- monoclinic HfO2 (P21/c), Ti on Hf's site next to interstitial O, charge -1, spin 1/2, about C1 symmetry, nucleus: Hf with 8 O at 2.06 to 2.31 Å, 2.18 Å from the atom with the most spin: PBEsol on HSE06 geometries (remark: this charge is never the stable one) N↑ − N↓ in the atom's Voronoi cell -0.009 electrons
- diffusion of the pair of substitutional Zn and a vacancy on Al sites along the Σ5 (310)[001] symmetric tilt grain boundary in L12 Al3Sc: r2SCAN (remark: not checked against measurements) migration activation energy Ea,m parallel to [001] 1.16 eV, migration activation energy Ea,m parallel to [1-30] 2.25 eV, minimum migration barrier over directions, relative to the bulk value 0.09 eV, migration barrier in the easiest direction minus the bulk's, plus the segregation energy -1.29 eV
- amorphous indium gallium zinc oxide with an atomic ratio of In:Ga:Zn = 1:4:1, H atom (neighbours Ga at 1.76 Å (which has 3 O), Ga at 1.77 Å (3 O); nearest O at 2.67 and 2.69 Å) at an O vacancy holding one H (charge +1; as H on metal; the missing O was bonded to 3 Ga; nearest metals Ga at 1.8 Å, Ga at 2.0 Å, Ga at 2.5 Å, Ga at 3.4 Å and In at 3.6 Å): r2SCAN (remark: such values missed their lab check, which had only other elements; a learned potential made the glass) ²H quadrupole coupling constant C_Q 0.057 MHz, ηQ 0.42
- V_O carrying 2 extra H atoms near the Si4O5N2/Si(001) heterointerface, 4.7 angstroms inside the Si4O5N2 (amorphous) from interface 1: r2SCAN (remark: one site in one model; the defect moves or rebonds away from this site; its rebonding leaves an atom further out short of a bond; its depth differs with its charge; not checked against measurements) dissociation energy into 2 free H atoms, Fermi level at the VBM of Si 7.20 eV
- amorphous indium gallium zinc oxide with an atomic ratio of In:Ga:Zn = 2:1:1, O atom (neighbours Ga at 1.87 Å (which has 5 O), In at 2.08 Å (4 O), In at 2.21 Å (5 O); 1.61 Å from the defect) at an O vacancy (charge +2; the missing O was bonded to 2 In, 1 Ga and 1 Zn; nearest metals In at 2.1 Å, Ga at 2.4 Å, In at 2.7 Å, Zn at 2.7 Å and In at 3.5 Å): r2SCAN ΔSCF (remark: not checked against measurements; a learned potential made the glass; without the cell's charged background, about 0.2 eV higher per unit of positive charge) O 1s XPS binding energy shift vs. the mean over O atoms in the defect-free film 0.61 eV
- α-cristobalite SiO2(101) with OSi(CH3)3 and OH surface densities of 2.4 and 2.4 nm⁻², respectively, band of the rock of CH3 bonded to Si (the highest in wavenumber of 3 such; one mode per cell) at the reacting site after the step O-H* + HfCl4 → O-HfCl3* + HCl, A_cell = 1.6 nm²: PBEsol (remark: such values missed their lab check in r2SCAN+rVV10; one of several forms of this termination; the product may have lower forms) wave number (harmonic) 879 cm⁻¹
- β-gallium sesquioxide (No. 12), Fe_Ga–Zn_Ga center, charge-state-specific ground-state geometry: DD-r2SCAN (remark: not checked against measurements) E(−/0) - E_VBM 1.65 eV, pressure dependence of the (0/-1) level above EV, d(ET − EV)/dP 19 meV/GPa, ∂(E_CBM − ε(0/-1))/∂P 26 meV/GPa
- amorphous In-Zn mixed oxide with a molar In-to-Zn ratio of 1:3, O atom (bonded to 1 In and 3 Zn; 3.05 Å from the defect) at an O vacancy (charge 0; the missing O was bonded to 2 In and 1 Zn; nearest metals In at 2.0 Å, In at 2.1 Å, Zn at 2.6 Å, Zn at 2.8 Å and Zn at 3.4 Å): r2SCAN (remark: such values missed their lab check; a learned potential made the glass; it may ionize in a larger cell; the sign means little, as η is near 1) ¹⁷O QCC (C_Q) 1.80 MHz, ηQ 0.90
- bixbyite diindium trioxide, Mg_In–Mg_In center, charge -1, spin 1/2, on the In site with 6 O at a mean 2.18 Å and the In site with 6 O at a mean 2.19 Å, about C1 symmetry, nucleus: O with 2 Mg at 2.10 to 2.26 Å and 1 In at 2.27 Å, with the most spin: r2SCAN on HSE06 geometries (remark: this charge is never the stable one; in a test radical the isotropic part was over 25% off the all-electron value) isotropic ¹⁷O HFCC -89.8 MHz, ¹⁷O anisotropic hfi parameter (A∥ − a)/2 -109 MHz
- amorphous indium gallium zinc oxide with an atomic ratio of In:Ga:Zn = 5:1:3, In atom (bonded to 5 O at 2.11 to 2.23 Å), defect-free quenched configuration #6: r2SCAN with semicore states (remark: such values missed their lab check, which had only other elements; a learned potential made the glass; the sign means little, as η is near 1) ¹¹⁵In NMR quadrupolar coupling parameter C_Q 189 MHz
- the aqueous cleavage of the In-O bond of In(OH)2(H2O)-OIn(OH)2(H2O) (a cluster model of In2O3) by H3PO4, 3 further explicit waters, etchant at 1 mol/L, a path on which the metal first binds the new group: ωB97M-V/SMD//B3LYP-D4 (remark: this method missed its lab check; the metal has fewer neighbors than in many solids, so may react far more easily than its film; the metal may hold too few waters; ωB97M-V's barriers on metals are below measured ones; forms with a further bridge, which can be much lower, were left out) Gibbs free energy barrier at 25 °C (largest rise from the reactants or any preceding minimum) 46.1 kJ mol⁻¹, log10 of the pseudo-first-order Eyring rate constant per bond in s⁻¹ at 25 °C and 1 mol/L etchant 4.7
- decomposition of surface-bound (CH3)2NNH2 to surface-bound CH3N(CH2)NH2 and H on Mo(110) with 3.6 coadsorbed PF3 per nm², lateral cell area: 1.12 nm²: harmonic transition-state theory on rev-vdW-DF2 (remark: this method missed its lab check on clean surfaces' barriers; any barrier to entering the layer is left out; may be too fast, as any rise to the separated fragments isn't counted) base-10 logarithm of the reaction probability per incident gas molecule at 300 °C, if not blocked by the layer 0.0
- amorphous indium gallium zinc oxide with an atomic ratio of In:Ga:Zn = 4:1:1, nearest metal to an H on metal at an O vacancy holding one H (charge +1): r2SCAN ΔSCF (remark: not checked against measurements; a learned potential made the glass; some sites include a lasting rearrangement of the glass) In 3d XPS BE shift variability between sites where the probed atom is In (1 SD, n = 14) 0.16 eV
- HF2⁻-mediated Sn–O bond scission in the SnO2 model cluster Sn(OH)3-OSn(OH)3 in water, extra explicit waters: 6, etchant: 1 M, path: new group binds to the metal first: LC-ωPBE-D3(BJ)/SMD//B3LYP-D4 (remark: this method missed its lab check; includes the metal's uptake of water; the metal may hold too few waters; forms with a further bridge, which can be much lower, were left out) G(reactant complex) − G(separated reactants) at 25 °C -123.6 kJ mol⁻¹, first transition-state free energy with respect to infinitely separated reactants (tin–fluorine bond formation and hydrogen transfer, 25 °C) -73.4 kJ mol⁻¹, G_rel of the 1st intermediate (intact bond, new metal-bound group other than H2O, T = 25 °C, referenced to separated reactants) -134.2 kJ mol⁻¹, Gibbs energy of the Sn–F bond-forming transition state (TS2) at 25 °C measured from the reactants at infinite separation -95.3 kJ mol⁻¹, relative free energy of the bond-intact second intermediate bearing a new non-aqua ligand on the metal (25 °C, sum of isolated reactants set to zero) -161.5 kJ mol⁻¹, ΔG‡ for H transfer via TS3 measured from the separated reactants at 25 °C -104.3 kJ mol⁻¹
- zinc-blende Si0.5Ge0.5, Pt_Si, an ordered alloy, charge +1, spin 1/2, about C3v symmetry, nucleus: Ge with 3 Si at 2.39 to 2.42 Å and 1 Pt at 2.43 Å, 2.43 Å from the atom with the most spin, mean of 3 alike: PBEsol on HSE06 geometries (remark: sensitive to the k-mesh; rough, as it's sensitive to the k-mesh; the isotropic part lacks core polarization) ⁷³Ge isotropic HF parameter a -2.91 MHz, b(⁷³Ge) (hyperfine tensor with A∥ = a + 2b) -1.43 MHz
- transition state for N diffusion into Ru(10-10), most weakly held atom of an adsorbed N layer, 4.3 atoms per nm² (3 per cell), remainder left on the surface, between the shallow (≤ 2.15 Å) and deeper (2.15–4.3 Å) minima, both lowest-energy sites: rev-vdW-DF2 largest atomic displacement in the host lattice caused by all the cell's nitrogen atoms together 0.40 Å, total strain energy of the substrate in the simulation cell, arising from all its N atoms 2.06 eV
- vanadium(III) nitride (No. 187), Be_V: r2SCAN (remark: a structure wasn't relaxed in its final electronic state) Bader charge on Be 1.71 e, Be magnetic moment 0.02 μB, relaxation volume ΔV_rel -0.6 Å^3, shortest Be-N interatomic distance 1.79 Å, shortest Be-V interatomic distance 2.25 Å
- 2H-MoSe2 (P63/mmc), Pb on Mo's site: r2SCAN+rVV10 with HSE06 band edges (remark: a further charge may be stable; a charge may not be stable) upper limit of the stable charge-state range 1 e
- Mo2C (Pbcn), dissolved Ta, rich limits set by the pure elements or spontaneous vacancies, ignoring other compounds: RPBE on r2SCAN geometries (remark: the same calculation in r2SCAN missed its lab check) equilibrium activation energy for diffusion by the Mo vacancy mechanism, relative to its most stable site (Mo-rich limit) 5.04 eV, equilibrium Ea for Mo-vacancy-assisted diffusion from the ground-state site, C-rich 4.76 eV
- bare buckled-dimer Si(100)-p(2×2) + Cl (10.2 nm⁻²), recoil ejection of Si from the surface, kick along the outward normal to the Si atom and not to its ligands, which has 1 Si-Si and 3 Si-Cl bonds to the surface or its ligands and lies 1.03 Å below the highest atom, 1.18 nm² cell at 0 K: r2SCAN (remark: Bader's method divides the host's own bonds unreliably) Bader effective charge of the struck silicon atom before momentum transfer 2.09 e, mean Bader charge ⟨q_Si⟩ of its bonding partners before the recoil 0.17 e
- aluminium antimonide (No. 216), [110] tensile deformation with full transverse and shear relaxation: r2SCAN deformation energy ΔE at 30% strain in tension 380.4 meV/atom
- [NbCl4(py)]⁻ formation by dissociative electron attachment to gas-phase NbCl5(py), with a neutral Cl atom as co-fragment, py: pyridine: ωB97M-V//ωB97X-D3(BJ) (remark: not checked against measurements) 0 K thermochemical threshold energy 0.48 eV
- AlCpI2 adsorbed on Al-terminated NiAl(100): RPBE//rev-vdW-DF2 (remark: the same calculation in rev-vdW-DF2 missed its lab check; an adsorbate's ring lies on the surface, and has nearly left its metal) adsorption energy (negative values indicate binding) -1.78 eV, E_f (vs. Al(s), CH4(g), HI(g), H2(g)) 2.84 eV
- the reactant complex of the gas-phase ligand exchange MoCp2Cl2 + BH3 → MoHCp2Cl + BH2Cl, singlet: PW6B95-D3(BJ)//ωB97X-D3(BJ) (remark: not checked against measurements) enthalpy at 298 K with respect to the infinitely separated reactants -85.2 kJ mol⁻¹
- cubic yttrium sesquioxide (No. 206), Sn_Y, at the Y site with 6 O neighbors (average distance 2.28 Å), spin moment 0 μB in the -1 charge state and 1 μB in the -2 charge state: HISS (remark: one charge is never the lowest (negative U); this method missed its lab check) E(2−/−) - E_VBM 6.05 eV, E_CBM - E(2−/−) 0.37 eV
- vitreous SnO2, one Ar atom, at the minimum-energy site of one simulation cell, centre 2.71 Å from the closest atom of the guest-free glass, closest contact Ar···O = 2.81 Å: r2SCAN on r2SCAN+rVV10 geometries (remark: not checked against measurements; a learned potential made the glass) energy of solution from the gas phase (negative if energetically favourable) 0.39 eV
- clean β-Si3N4(0001) slab, band of the antisymmetric C-H stretch of CH3 bonded to N (the 3rd highest in wavenumber of 3 such; one mode per cell) at the reacting site after the step SiMe3(NMe2) → SiMe3* + NMe2*, A_cell = 1.5 nm²: r2SCAN+rVV10 (remark: the product may have lower forms) mean bond length ⟨r⟩ of the stretching bonds 1.097 Å, k∥ (Cartesian, interatomic, along the bond) 28.6 eV/Å²
- amorphous In-Ga-Zn oxide (In:Ga:Zn = 2:3:1), O atom (bonded to 1 In and 2 Ga; 3.17 Å from the defect) at an O vacancy (charge +2; the missing O was bonded to 1 In and 2 Ga; nearest metals Ga at 1.9 Å, Ga at 2.3 Å, In at 2.5 Å, In at 3.0 Å and Ga at 3.2 Å): r2SCAN (remark: not checked against measurements; a learned potential made the glass; without the cell's charged background, about 0.2 eV higher per unit of positive charge; with the core hole its sign may differ) initial-state ΔBE(O 1s) vs. the O mean in the defect-free film 0.07 eV, initial-state O 1s core-level shift (CLS) from the same atom's binding energy in the pristine structure 0.13 eV
- thermally activated atomic layer deposition of Mo5Si3 on the Si termination of Mo5Si3(110) by successive exposures to Mo[N(CH3)2]4, SiCl4 and then H2, doses: 10 Pa for 2 s then 100 Pa for 10 s then 100 Pa for 10 s, with 5 s purges: a mean-field microkinetic model on r2SCAN+rVV10//rev-vdW-DF2 (worse than guessing on published processes) (remark: this model missed its lab check; growth from the precursor alone may be false; the model has no sink for the precursor's carbon, so any that stays limits growth; self-limited growth, off the film's composition, with solid C favoured; the precursor alone deposits more if its residues can form a compound; growth that counts as self-limited may still rise with the dose) net Mo atom uptake per ALD cycle at 300 °C 2.0 atoms/nm², net Si atom uptake per ALD cycle at 300 °C 0.00 atoms/nm²
- C2H5 at Al-terminated ZrAl3(110) (D0₂₃ phase): optB88-vdW//rev-vdW-DF2 (remark: the same calculation in rev-vdW-DF2 missed its lab check) formation energy (reference species: CH4(g), H2(g)) 0.89 eV
- diamond (carbon), S_C–S_C center, charge 0, C2h but nearly D3d symmetry, local vibrational mode: the only one: r2SCAN isotope shift of the harmonic wavenumber (³⁴S in place of ³²S at both of the defect's S) -10.4 cm-1
- tungsten silicide (No. 139), W_i: r2SCAN (remark: not checked against measurements; its lowest form is W on Si's site plus Si interstitial; a lower path may exist) pressure derivative of the migration enthalpy, ∂Hm/∂p, for hops along c 4.8 Å^3, Vineyard attempt frequency along c 27 THz, absolute value of the imaginary vibrational frequency at the transition state for the jump along the c axis 3.0 THz